Simulation summary

P solute at the (20-21)[1-210] STGB in hcp Ru, with 1.39 solute atoms per square nanometre by DFT (PBEsol) (remark: the same calculation in r2SCAN missed its lab check) => min. E_seg, E(most stable segregation site) − E(most stable site in bulk Ru) -1.32 eV